a regular Si-O bond near the interface of amorphous La2O3 on amorphous SiO2, 2.7 Å into the amorphous SiO2 from interface 1, total charge 0, reaction: among the atoms of Si-O + HF, a step that breaks La-F, La-O, La-O, La-O, La-F, O-Si and O-H and forms La-O, La-O, La-O, La-O, La-H, O-H and Si-F
functional: HISS
remark: one path at one site in one model; may include a change elsewhere in the stack; not checked against measurements
energy of the initial state relative to the neutral site alone and HF in the gas: -1.36 eV
energy of the final state relative to the neutral site alone and HF in the gas: -0.86 eV

near-interface O vacancy in Si4O5N2/Si(001), 0.8 Å into the amorphous Si4O5N2 from interface 1, total charge 0, reaction: among the atoms of Si-Si + HF, a step that breaks F-H and forms Si-F and Si-H
functional: r2SCAN
remark: one path at one site in one model; an end point may not be fully relaxed; may include a change elsewhere in the stack; not checked against measurements
energy of the initial state relative to the neutral site alone and HF in the gas: 0.27 eV